the gas-phase protolysis MoBr4 + H2O2 → Mo(OOH)Br3 + HBr | PBE0-D3(BJ)//ωB97X-D3(BJ) (remark: the same calculation in ωB97M-V missed its lab check on transition metals' reaction enthalpies) | reaction enthalpy at 298 K 11.4 kJ/mol
the gas-phase ligand exchange NbHF4 + AlH3 → NbH2F3 + AlH2F | ωB97M-V//ωB97X-D3(BJ) (remark: not checked against measurements) | reaction enthalpy at 298 K -15.2 kJ/mol | Gibbs energy of reaction at 100 °C and 1 bar -20.3 kJ/mol | Gibbs energy of reaction at 200 °C and 1 bar -21.6 kJ/mol | Gibbs energy of reaction at 300 °C and 1 bar -22.8 kJ/mol | Gibbs energy of reaction at 400 °C and 1 bar -24.0 kJ/mol